Simulation summary

At the HSE06 level, C on O's site with added H near the interface of amorphous Al2O3 on β-Ga2O3(-201) (3.4 Å from interface 1 on the β-Ga2O3 side) (remark: one site in one model; includes a wider rearrangement of the stack; an unsure charge correction; its depth differs with its charge; the passivant doesn't stay bonded at the defect; not checked against measurements) shows a binding energy (positive if bound) relative to interstitial H 4.3 Å into the β-Ga2O3 (Fermi level at the VBM of β-Ga2O3) of -0.56 eV and a binding energy (positive if bound) relative to interstitial H 4.3 Å into the β-Ga2O3 (Fermi level at mid-gap of β-Ga2O3) of -0.56 eV.